First-principles data

[ωB97M-V//r2SCAN+rVV10] SiH2(NEt2)2 adsorbed on bare β-Si3N4(0001), coverage 0.67 per nm², reacted: split into SiC8H21N2 (on N and Si) and H (on Si), 1 Si-H bond opened (remark: not checked against measurements; the surface is metastable, as it has a lower form; other products may be lower): reactive adsorption energy from the gas (negative if exothermic) = -5.51 eV